{"compound": "GaAl2PAs2", "space_group": "Imm2", "method": "PBEsol+D3(BJ)", "theoretical minimum direct band gap [eV]": 1.475}